[MS2] CrN2 (P63/mmc): volume = 7.8 Å3/atom